Simulation summary

Crystal & Space group & System & Functional & Remark & Formation enthalpy [eV] \\
\hline
Ta4Nb & I4/m & neutral Ta vacancy, 25-atom cell, Nb-rich & PET-MAD-S 1.6 (machine-learned potential) & - & 2.81 \\
VW$_3$S$_7$Te & P3m1 & neutral W-site vacancy ($\mathrm{v_{W}}$) (site 3 of 3), 36-atom host supercell, chemical potentials taken from the elemental phases & r2SCAN+D3(BJ) & - & 5.96 \\
Sn$_3$Cu$_8$Ag & C2 & neutral Cu-site vacancy (VCu) (site 3 of 5), 48-atom host supercell, chemical potentials taken from the elemental phases & PBEsol & - & 0.29 \\
MgLiKO$_2$ & C2/m & neutral antisite Li on the K sublattice (LiK), 30-atom host supercell, chemical potentials taken from the elemental phases & HSE06 & doubtful: it includes the strain energy of another functional's geometry & -0.31 \\
Zr$_3$C$_2$Sn MAX phase & - & neutral Zr-site vacancy (VZr) (6-fold site), 36-atom host supercell, chemical potentials taken from the elemental phases & PET-MAD-S 1.6 (machine-learned potential) & - & 6.93 \\
NiMg$_{11}$Sr & C2/m & neutral Mg-site vacancy (VMg) (next to 12 Mg, 1 Ni and 1 Sr), 52-atom host supercell, chemical potentials taken from the elemental phases & r2SCAN+rVV10 & doubtful: it includes the strain energy of another functional's geometry & 1.03 \\
La$_8$Si$_5$As & I-4 & neutral La-site vacancy (VLa) (site 2 of 2), 28-atom host supercell, chemical potentials taken from the elemental phases & PET-OMAD-S (machine-learned potential) & - & 2.32 \\
VMo$_2$O$_6$ & P4$_2$/mnm & neutral Mo-site vacancy ($\mathrm{v_{Mo}}$), 36-atom host supercell, chemical potentials taken from the elemental phases & LDA & doubtful: it includes the strain energy of another functional's geometry & 3.42 \\
Lu2AlNbO7 & Cm & neutral O vacancy (site 2 of 5), 33-atom cell, from the pure elements & PBEsol & - & 6.35 \\
Y3Al2 & P4/mbm & neutral H interstitial, 30-atom cell, Al-rich & HSE06 & doubtful: it includes the strain energy of another functional's geometry & -0.99 \\
RuTa$_{15}$ & Pm-3m & neutral antisite Ru on the Ta sublattice (RuTa) (site 4 of 4), Ru-rich case, periodic cell with 32 atoms & MACE-MPA-0 (machine-learned potential) & - & -0.80 \\
RbHS & R3m & neutral S interstitial, 36-atom cell, from the pure elements & r2SCAN & doubtful: it includes the strain energy of another functional's geometry & 0.81 \\
AgMgCa$_4$ & P4/mmm & neutral native Ag interstitial ($\mathrm{Ag_{i}}$), 24-atom host supercell, chemical potentials taken from the elemental phases & LDA & doubtful: it includes the strain energy of another functional's geometry & -0.16 \\
Sc4AgZn2Al & R-3m & neutral Zn vacancy, 32-atom cell, from the pure elements & PBEsol & - & 1.66 \\
AlGaCaS$_4$ & Cmcm & neutral Al-site vacancy (VAl), 56-atom host supercell, chemical potentials taken from the elemental phases & HSE06 & doubtful: it includes the strain energy of another functional's geometry & 7.01 \\
CuCaO$_2$ & Cmmm & neutral Ca-site vacancy (VCa), 32-atom host supercell, chemical potentials taken from the elemental phases & PET-OMat-S (machine-learned potential) & - & 6.95 \\
BiPd$_5$As & P4/mmm & neutral antisite As on the Bi sublattice (AsBi), 28-atom host supercell, chemical potentials taken from the elemental phases & SevenNet-0 (machine-learned potential) & - & 0.22 \\
InCo$_3$Y$_3$ & Cmcm & neutral antisite Y on the Co sublattice (YCo) (next to 1 Co), 42-atom host supercell, chemical potentials taken from the elemental phases & r2SCAN+rVV10 & doubtful: it includes the strain energy of another functional's geometry & 1.29 \\
Ca4InSb & P4/mmm & neutral In vacancy, 24-atom cell, from the pure elements & SevenNet-0 (machine-learned potential) & - & 1.68 \\
AlGa$_3$As$_4$ & R3m & neutral As-site vacancy (VAs) (site 7 of 8), 48-atom host supercell, chemical potentials taken from the elemental phases & PET-OMAD-S (machine-learned potential) & - & 2.95 \\
W$_3$NbSe$_4$Te$_4$ & P3m1 & neutral antisite W on the Se sublattice (WSe) (site 2 of 4), 36-atom host supercell, chemical potentials taken from the elemental phases & r2SCAN & doubtful: it includes the strain energy of another functional's geometry & 5.28 \\
ZnSc$_2$Y & P4/mmm & neutral Zn-site vacancy (VZn), 32-atom host supercell, chemical potentials taken from the elemental phases & r2SCAN+SOC & doubtful: it includes the strain energy of another functional's geometry & 1.76 \\
Nb$_7$TaN$_5$ & Amm2 & neutral N-site vacancy (VN) (next to 6 Nb), 26-atom host supercell, chemical potentials taken from the elemental phases & PET-OMat-S (machine-learned potential) & - & 1.91 \\
GaFe$_{14}$Ge & Cmmm & neutral Fe-site vacancy (VFe) (site 2 of 6), 32-atom host supercell, chemical potentials taken from the elemental phases & PBEsol & - & 2.45 \\
MgGa2SnO6 & P-3m1 & neutral Ga-on-Mg antisite, 40-atom cell, from the pure elements & mBEEF & doubtful: it includes the strain energy of another functional's geometry & 1.96 \\
TaTi$_5$N$_6$ & C2/m & neutral Ti-site vacancy (VTi) (site 2 of 3), 36-atom host supercell, chemical potentials taken from the elemental phases & r2SCAN & - & 2.51 \\
SnAl$_3$Ga$_2$Ba$_5$ & P-6m2 & neutral antisite Ga on the Sn sublattice (GaSn), 44-atom host supercell, chemical potentials taken from the elemental phases & LDA & doubtful: it includes the strain energy of another functional's geometry & 1.40 \\
orthorhombic Hg3SSeTe & Imm2 & neutral Hg vacancy defect (next to 2 Se and 2 Te), 30-atom cell, chemical potentials of the pure elements & r2SCAN+D4 & - & 1.31 \\
Cd$_2$Pb$_6$SeTe$_7$ & Pm & neutral antisite Cd on the Pb sublattice (CdPb) (site 6 of 6), 32-atom host supercell, chemical potentials taken from the elemental phases & rev-vdW-DF2 & doubtful: it includes the strain energy of another functional's geometry & 0.24 \\
monoclinic Ga5AuTe8 & C2 & neutral interstitial Ga, 56-atom cell, chemical potentials of the pure elements & SevenNet-0 (machine-learned potential) & - & 0.66 \\
Cu$_2$Ta$_3$ & I4/mmm & neutral Cu-site vacancy (VCu), Cu-rich case, periodic cell with 25 atoms & SG4 & doubtful: it includes the strain energy of another functional's geometry & 1.77 \\
TiW & R3 & neutral O interstitial, 32-atom cell, W-rich & PBEsol & - & -3.06 \\